We ran PBEsol on AlGaN2 (space group P3m1) and found that its E_f is -1.02 eV atom⁻¹.

We ran r2SCAN on CrH3K (space group Pm-3m) and found that its computed energy band gap is 0.00 eV.

When Pb2BiTaO6 (space group R-3) is calculated with PBE, the computed minimum vertical band gap is 2.011 eV.

When AlGaSb2 (space group Cm) is calculated with rSCAN, the computed minimum vertical band gap is 0.733 eV.

When β-tridymite O2Si (under biaxial strain of -2.4% in the (0001) plane) is calculated with PBEsol, the ΔE vs. the undeformed cell is 18.19 meV atom⁻¹ and the average in-plane stress (tensile positive) is -6.949 GPa.

When MgO4Zn3 (space group P3m1) is calculated with PBE, the atomic volume is 12.3 Å^3/atom.

When Se4VW (space group P-6m2) is calculated with PBE+D3(BJ), the E_f is -0.63 eV atom⁻¹.

We ran PBEsol on ScGaO3 (space group C2/m) (+1.12% shear strain between [001] and [010]) (remark: doubtful) and found that its hole effective mass mh* harmonically averaged over directions is 1.335 m0.